DFT results

compound	space group	case	method	remark	result
BiS$_6$Sb$_3$	Pmn2$_1$	-	r2SCAN+rVV10	-	incompressibility 32 GPa
ClEr$_3$O$_4$	Cmcm	-	DFT-r2SCAN	-	ρ 7.66 g cm⁻³; energy above the convex hull of competing phases 15 meV per atom
CdSnAsP	I212121	-	DFT-r2SCAN	-	largest eigenvalue of κ$_{lat}$ (r2SCAN, phonon BTE, T = 300 K) 11.62 W m-1 K-1
AlCsO$_4$Ti (101) surface	Imm2	-	DFT-r2SCAN	perhaps lowered by a distortion	γ$_{surf}$ 1.04 J m⁻²
CePt$_3$	Pm-3m	-	DFT-r2SCAN	-	ρ 16.90 g cm⁻³; energy above the convex hull of competing phases -34 meV per atom; atomization energy per atom 6.26 eV per atom; N(E$_F$) 0.51 per eV per atom
Y8C3N	R-3m	-	r2SCAN+rVV10	-	incompressibility 70 GPa
α-O$_8$P$_2$Sr$_3$	-	-	DFT-r2SCAN	-	static dielectric constant κ 16.0
CaClHO (20-21) surface	P6$_3$mc	-	r2SCAN+rVV10	-	γ$_{surf}$ 0.64 J m⁻²
MoNb$_3$S$_6$Se$_2$	Imm2	-	rev-vdW-DF2	-	ρ 5.21 g cm⁻³; energy above the convex hull of competing phases 32 meV per atom; N(E$_F$) 0.67 per eV per atom
Mo3Co2N	P4132	-	DFT-r2SCAN	-	ratio of the second-largest to the largest principal plasma energy 1; flat-surface solar absorptance 36 %; luminous transmittance in daylight (10 nm film) 12 %; plasmonic figure of merit −ε′/ε″ at 633 nm 0.00; reflectance at 633 nm 63 %; polarization contrast in reflectance at 633 nm 0 points
Hf2CuGe4	Cmcm	(171) surface	DFT (LDA)	-	γ$_{surf}$ 1.64 J m⁻²
NaNi2IO6	R3	-	r2SCAN+U	-	shear modulus μ 62 GPa; Young's modulus of elasticity 160 GPa